a free-standing (001) film of 2 cation layers cut from polar orthorhombic (Pca21) Hf0.5Zr0.5O2, polar axis c, Hf and Zr in alternate planes, with 1 × (OH⁻ added on the positive face and H⁺ added on the negative face) per 26 Å² cell / PBEsol on r2SCAN+rVV10 geometries (remark: not checked against measurements) / bulk energy of the parent phase with respect to monoclinic P21/c bulk 55.8 meV per cation
polar orthorhombic (Pca21) ZrO2 with Ti on 3.12% of the cation sites, stress-free, one quasi-random Zr31TiO64 cell / r2SCAN+rVV10 (remark: not checked against measurements) / tr(ε_∞)/3 5.12
3-layer stack of WSi2N4 in AbBcBbA BcCaCcB CaAbAaC stacking, site order: bottom to top, uppercase = anion / optB86b-vdW (remark: not checked against measurements) / valence band maximum with respect to the top-surface vacuum level -5.023 eV / conduction band edge with respect to the vacuum level above the slab -3.233 eV
aqueous half-reaction [PtCl3(OH)3]²⁻ + 2 H⁺ + 2 e⁻ ⇌ [PtCl3(OH)]²⁻ + 2 H2O / r2SCAN-D4/SMD//B3LYP-D4 with no outer waters (remark: the same calculation in ωB97M-V/SMD missed its lab check; the method's mean absolute error on like measurements is 0.26 V) / standard electrode potential relative to the standard hydrogen electrode (SHE) 0.84 V
clean (111) surface of platinum, one impact of a neutral 4 eV Xe atom, incidence angle 45° from the surface normal, impact parameters 0.94 and 1.90 Å to two top-layer Pt atoms, slab at 0 K / r2SCAN molecular dynamics (remark: the total energy wasn't well conserved; the error in the total energy is over a tenth of the energy lost; one trajectory, not a mean) / kinetic energy of the retained atoms at the end of the 497 fs run 0.44 eV / end-of-run PE gain (after 497 fs) 0.55 eV / total energy absorbed by the damping that represents the bulk at the final time of 497 fs 0.39 eV
wurtzite zinc oxide (P6₃mc), N–H complex (N_O–Hᵢ), defect charge of 0 / r2SCAN meta-GGA (remark: such values missed their lab check, which had only other elements) / Zn 2p core-electron binding energy shift ΔCEBE referenced to defect-free bulk (initial-state model, mean of 3 atoms at a distance of 2.0 Å from the defect centre) 0.13 eV / initial-state chemical shift of the zinc 2p binding energy for one atom 2.5 Å from the centre of the defect, referenced to the perfect lattice 0.25 eV / Zn 2p core-electron binding energy shift ΔCEBE referenced to defect-free bulk (initial-state model, mean of 3 atoms at a distance of 3.2 Å from the defect centre) 0.03 eV
gaseous W(NO)⁻, triplet, anion of: nitrosyltungsten / PBE0-D3(BJ)//ωB97X-D3(BJ) (remark: the singlet is spin-contaminated, so the true gap is probably about twice this; a ground state's spin is unsure) / relative electronic energy of the singlet (triplet = 0) 0.42 eV
non-crystalline SiCN hydrogenated to 39 at.% H (cell formula Si₃₆N₂₂C₂₈H₅₄), reaction Si-N + NH3 → Si-NH2 + H-N of one molecule with one Si-N bond, single representative site, Si-N length 1.72 Å, attacked Si coordination 3 N + 1 C, leaving N coordination 1 H + 2 Si, angles at N of 118 and 128 deg to the bond / rev-vdW-DF2 on r2SCAN+rVV10 geometries (remark: not checked against measurements; the glass is a bond-switching model) / reactant complex energy with respect to the isolated molecule and the empty glass 0.41 eV
diamond cubic silicon, B–Zn complex (BSi–ZnSi), lowest-energy configuration for each charge state / HSE06 hybrid DFT / change in charged-state formation energy at E_F = VBM, q = -1, hydrostatic ΔV/V = -1.5% -76 meV / change in charged-state formation energy at E_F = VBM, q = -1, hydrostatic ΔV/V = +1.5% 63 meV / formation energy shift for q = -1 at E_F = E_V under -2% in-plane biaxial strain on (001), energetically preferred orientation -282 meV / formation energy shift for q = -1 at E_F = E_V under +2% in-plane biaxial strain on (001), energetically preferred orientation -101 meV / ΔE_form (-1% strain, uniaxial stress ∥ [110], q = -1, E_F at VBM, most stable orientation) -132 meV / ΔE_form (+1% strain, uniaxial stress ∥ [110], q = -1, E_F at VBM, most stable orientation) -30 meV
bixbyite yttria, missing Y atom (VY), charge -2, spin 1/2, on the Y site with 6 O at a mean 2.28 Å, about C1 symmetry, nucleus: Y with 6 O at 2.24 to 2.30 Å, 4.37 Å from the atom with the most spin / r2SCAN on HSE06 geometries (remark: this charge is never the stable one; the isotropic part lacks core polarization) / isotropic part of the ⁸⁹Y hyperfine tensor -1.53 MHz / anisotropic ⁸⁹Y hyperfine parameter b (A∥ = a + 2b) -0.44 MHz
InGaZnO₄ (amorphous, low density, 5.53 g/cm³), O atom (bonded to 1 In, 1 Ga and 1 Zn at 1.83 to 2.06 Å), defect-free quenched configuration #4 / r2SCAN meta-GGA (remark: such values missed their lab check; a learned potential made the glass) / oxygen-17 quadrupolar coupling C_Q 6.22 MHz / asymmetry parameter η of the electric field gradient tensor 0.09
low quartz (silica), C–vacancy complex (CSi–VSi), charge -3, spin 1/2, about C1 symmetry, nucleus: Si with 4 O at 1.60 to 1.64 Å, 1.6 Å from the atom with the most spin / r2SCAN on HSE06 geometries (remark: HSE06, which gave the structure, may spread the hole too far) / net spin within the atom's Voronoi cell 0.004 electrons
Mo(NH₂)I* → Mo(HI)(NH)* on the Mo/N-terminated β-Mo₂N(001) surface / rev-vdW-DF2 (remark: this method puts whole depositions too far uphill; the program warned about an electronic state) / reaction energy for separately adsorbed reactants and products 2.41 eV
gas-phase dissociative ionization e⁻ + NiCp(allyl) → NiCp + allyl⁺ + 2 e⁻ / ωB97M-V//ωB97X-D3(BJ) (remark: not checked against measurements) / 0 K thermochemical limit for the reaction 10.82 eV
elementary step CH₃C(CH₂)NH₂* + * → CH₃C(CH₂)NH* + H* on Cu(111) / rev-vdW-DF2 (remark: not checked against measurements) / reaction energy for separately adsorbed reactants and products 0.30 eV
the reaction cyclo[CH(SiI)CHCHCHCH]* → (Cp)* + SiI* on Co/Si-terminated CoSi(100) / r2SCAN+rVV10//rev-vdW-DF2 (remark: the same calculation in rev-vdW-DF2 missed its lab check; the slab's lower magnetic state isn't used) / barrier height from the adsorbed reactant to the transition state 1.03 eV
the gas-phase reaction AlH2(NCO) → AlH2 + NCO / CCSD(T)//PBE0-D3(BJ) (remark: not checked against measurements) / bond strength as the dissociation enthalpy at T = 298 K 518.1 kJ/mol
perovskite SrTiO3, (001) film clamped to the lattice of SrNbO3, space group Ima2 / HSE06 on r2SCAN+rVV10 geometries (remark: not checked against measurements) / computed E_gap 3.95 eV
the reaction dmpd* → CH3C(CH2)CC(CH2)CH3* + H* on Ru(10-11), dmpd: 2,4-dimethylpentadienyl / harmonic transition-state theory on r2SCAN+rVV10//rev-vdW-DF2 (remark: the same calculation in rev-vdW-DF2 missed its lab check on barriers) / log10 k_fwd (s⁻¹) at 200 °C 10.9 / log10 k_fwd (s⁻¹) at 300 °C 11.4 / log10 k_fwd (s⁻¹) at 400 °C 11.7 / common logarithm of the rate constant of the back reaction in s⁻¹ per site, at 300 °C and unit coverages 6.1
CO on Mo(110), in-plane cell area 1.12 nm² / r2SCAN+rVV10//rev-vdW-DF2 (remark: a forced packing, past saturation; lies above a mixture of thinner and denser layers in rev-vdW-DF2) / coverage-averaged adsorption energy at 15.2/nm², per adsorbate, negative when stable -1.54 eV
gaseous W(NHSi(NH2)3)F5 / ωB97X-D3(BJ) / molecular dipole moment 5.61 D
V_O defect in the interface region of a-Al₂O₃ on a-InGa₃Zn₂O₈, 6.7 Å into the amorphous InGa3Zn2O8 from interface 2, total charge 0, reaction: the O vacancy + H2 → 2 H on its cations / r2SCAN meta-GGA (remark: one path at one site in one model; not checked against measurements) / ΔE‡ (forward) 1.14 eV / barrier height for the reverse reaction 0.84 eV / reaction energy 0.31 eV
scandium rhodium carbide ScRh₃C (Pm3̄m), geometry optimized at the r²SCAN level / HSE06 hybrid DFT (remark: its Fermi surface is small, so slight doping could change this greatly) / Sharvin conductance per unit area through the (001) plane 0.0318 ×10¹⁵ S/m² / Sharvin conductance per unit area through the (110) plane 0.0286 ×10¹⁵ S/m² / Sharvin conductance per unit area through the (111) plane 0.0287 ×10¹⁵ S/m²
bare W(110) substrate, ordered monolayer of the phosphonic acid C4H11O3P (R-PO(OH)2 → RPO3* + H2, R = butyl), 4.04 molecules/nm², 2 per cell / optB88-vdW on rev-vdW-DF2 geometries (remark: not checked against measurements; noisy by about 0.05 eV) / surface work function prior to functionalisation 5.07 eV